DFT results

Calculations on a (1 1 0)-oriented CaAg$_2$In surface (Fm-3m, cubic) (7.3 Å thin film) with PBEsol (remark: doubtful) yield an electronic DOS in a window of about ±0.2 eV centered on the Fermi energy of 0.425 states/eV per atom. Calculations on a (11-20)-oriented BeZnS$_2$ surface (Cm, monoclinic) (7.2 Å thin film) with WC (remark: doubtful: it includes the strain energy of another functional's geometry) yield a specific surface energy of 0.67 J/m². With PET-OMat-S (machine-learned potential), we obtain for BaPd2Ge (P63/mmc) a modulus of rigidity (Hill average) of 16.08 GPa, a Young's modulus (Voigt–Reuss–Hill average) of 43.96 GPa, a C11 of 101.8 GPa, a C12 of 63.55 GPa, a C13 of 28.29 GPa and a C33 of 73.36 GPa. Calculations on P on the S site (site 1 of 4) in Mo$_4$S$_4$Se$_3$Te (P1, triclinic) (1 out of 8) with rVV10 (remark: doubtful: it relaxed to a cell whose proportions differ from the given one's by over 8%) yield an energy of substitution of 1.38 eV. With HISS, we obtain for a (11-20)-oriented BaCdOS surface (P6$_3$mc, hexagonal) (6.3 Å thin film) an E$_{vac}$ − E$_{CBM}$ of 2.06 eV. With HSE12s, we obtain for a (11-20)-oriented RbCrVCl$_6$ surface (P312, trigonal) (6.2 Å thin film) (remark: doubtful: it includes the strain energy of another functional's geometry) a specific surface energy of 0.20 J/m². As measured, Bi (phase not stated) has a band gap of 0.8 eV (monolayer, planar honeycomb bonded to SiC(0001), topologically nontrivial gap). With HSE06, we obtain for Bi (P6$_3$/mmc, hexagonal) a calculated band gap of 0.00 eV. Calculations on a neutral Al vacancy in Ba2GaAl (R3m) (28-atom cell) with HSE06 yield an electronic DOS in a window of about ±0.4 eV centered on the Fermi energy of 0.706 states/eV per atom. Calculations on Ni$_5$Si (Cmmm, orthorhombic) with r²SCAN (remark: doubtful) yield a bulk modulus B of 229 GPa. Calculations on the (001) surface of MnAlSi (P4/nmm) (11.4 Å film) with SevenNet-l3i5 (machine-learned potential) yield a specific surface energy of 0.84 J/m². With r²SCAN+SOC, we obtain for a neutral C interstitial defect in Pd$_7$Au$_6$Sn$_3$ (P4/mmm, tetragonal) (periodic cell with 32 atoms) an electronic DOS in a window of about ±0.4 eV centered on the Fermi energy of 0.347 states/eV per atom. Calculations on a neutral Fe vacancy defect (site 1 of 4) in Fe$_{15}$Si (Pm-3m, cubic) (periodic cell with 32 atoms) with TM yield an electronic DOS in a window of about ±0.4 eV centered on the Fermi energy of 0.815 states/eV per atom, an electron spin polarization in an energy window around E$_F$ of -0.53 %, a net spin magnetization integrated over the cell of 68.03 μ_B and a maximum local spin moment of 2.557 μ_B. Calculations on Ga substituting for Mg in Mg2C3 (Pnnm) (1 in 12) with r²SCAN yield a lattice parameter a of 5.276 Å, a unit cell dimension b of 6.367 Å, a lattice constant c of 3.677 Å, an average distance from the impurity site to the 5 nearest atoms of 2.200 Å and a volume change per atom of -0.999 %. Calculations on a (1 0 0)-oriented ordered Rb$_{0.8}$K$_{0.2}$F surface (I4/mmm, tetragonal) (3.9 Å thin film) with HSE06 yield a calculated band gap of 6.28 eV. With TASK, we obtain for Mo on the Cd site in sphalerite-type CdTe (1 out of 16) (remark: doubtful: a missing or small moment may come from starting with too little spin, or none) a net spin magnetization integrated over the cell of 0.007 μ_B and a maximum local spin moment of 0.000 μ_B. Calculations on a (110) film of W$_3$GeSi$_5$ (~9 Å thick, outermost Ge replaced by Pd) with PBEsol yield an electronic DOS in a window of about ±0.2 eV centered on the Fermi energy of 0.530 states/eV per atom. With r²SCAN, we obtain for the (100) surface of Co2Ni3Cu2 (I4mm) (4.9 Å film) a magnetization M of 0.87 Bohr magnetons per atom. With r²SCAN-L, we obtain for PdPt2F9 (P321) an electronic DOS in a window of about ±0.4 eV centered on the Fermi energy of 0.430 states/eV per atom. Calculations on a (0 1 0)-oriented RuRhTe$_4$ surface (P2$_1$/c, monoclinic) (12.8 Å thin film) with vdW-DF3-opt1 yield a workfunction of 4.72 eV. Calculations on a (100) film of Ba$_6$CaMg (~10 Å slab cut parallel to the {110} planes of the tetragonal parent structure) with r²SCAN yield a workfunction of 2.42 eV. With AM05, we obtain for a (11-20)-oriented Y$_3$C$_2$ surface (R-3m, rhombohedral) (7.2 Å thin film) an electronic DOS in a window of about ±0.2 eV centered on the Fermi energy of 0.368 states/eV per atom. Calculations on BaMnP2Se8 (P-3) with PBEsol+DMFT yield a long-time d-shell moment in the paramagnet (maximum over sites) of 3.499 μ_B and a largest instantaneous d-shell moment m$_{inst}$ of 3.699 μ_B. Calculations on a neutral O vacancy defect in LiAc$_2$FeO$_6$ (Fm-3m, cubic) (periodic cell with 40 atoms) with r²SCAN (remark: not the ground state) yield a net spin magnetization integrated over the cell of 12 μ_B and a maximum local spin moment of 2.984 μ_B. With r²SCAN+rVV10, we obtain for a neutral Rh-on-Co antisite in RhCoZnGa (F-43m) (32-atom cell, from the pure elements) a formation energy E$_f$ of -1.22 eV.